| Formula | System | Method | Remark | Lower end of the O–O bond-length range [Å] | Maximum bond distance r_max(O–O) [Å] | Vertical distance above the highest heavy atom of the adsorbate-free surface [Å] |
|---|---|---|---|---|---|---|
| α-cristobalite SiO2(101) surface with 4.9 single silanol groups per nm² | O atom (in H2IO3Si; bonded to 2 O) of the adsorbed product of the step O-SiH2I* + O3 → O-SiHI(OOOH)* (earlier: SiH2I2 binds at O-H and loses I as HI), 0.61 nm⁻² coverage | r2SCAN+rVV10 | the product may have lower forms | 1.41 | 1.46 | 2.3 |